DFT results

Q: What does PBE+D3(BJ) give for ReSSe (P-3m1) (-1% biaxial strain in the (0001) plane)?
A: The atomic volume is 18 Å³ per atom.

Task: estimate the WC result for orthorhombic LaScO3 (Pnma) (remark: doubtful: it includes the strain energy of another functional's geometry).
Answer: formation energy -3.7 eV/atom

Task: estimate the PBE+D3 result for Al6Ga2P7N (Cm) (+3% shear strain between [001] and [010]) (remark: doubtful: it includes the strain energy of another functional's geometry).
Answer: strain energy 2.210 meV/atom

Q: What does PBE give for Sr2ZrTiO6 (Fm-3m) (remark: doubtful: it includes the strain energy of another functional's geometry)?
A: The formation energy is -3.2 eV/atom.

Q: What does PET-MAD-S 1.6 (machine-learned potential) give for B5N4P (R3m)?
A: The bulk modulus is 293 GPa.

Q: What does PET-MAD-S 1.6 (machine-learned potential) give for PtNi3Si4 (Pm) (+1% biaxial strain in the (001) plane)?
A: The atomic volume is 13 Å³ per atom.

Task: estimate the MACE-MPA-0 (machine-learned potential) result for In3AlSb4 (P3m1).
Answer: atomic volume 34 Å³ per atom

Task: estimate the r2SCAN result for Sr2TiSnO6 (I4/m).
Answer: computed E_gap 3.6 eV

Task: estimate the PBE result for HfZrNb2O8 (Pmm2) (under biaxial strain of +0.75% in the (001) plane).
Answer: unit-cell edge length a 3.605 Å, unit-cell edge length b 3.615 Å, c 10.32 Å, volumetric mass density 7.204 g/cm3, mean nearest-neighbour (NN) spacing 2.059 Å and distance from niobium to the closest atom in its first coordination shell 2.044 Å

Task: estimate the PW91 result for HfZrTi2Te8 (P2/m) (remark: doubtful: it includes the strain energy of another functional's geometry).
Answer: formation energy -0.8 eV/atom

Task: estimate the PET-OMat-S (machine-learned potential) result for CsKBr2 (P-3m1) (under biaxial strain of -0.75% in the (0001) plane) (remark: without LO-TO splitting).
Answer: ω_max(Γ) 117 cm^-1

Q: What does PBEsol give for zincblende AlAs (uniaxial [111] strain of +0.75%)?
A: The harmonic average of the effective mass of holes over crystal directions is 0.231 m0, the strain energy is 0.478 meV/atom and the uniaxial stress (+ tensile, − compressive) is 0.932 GPa.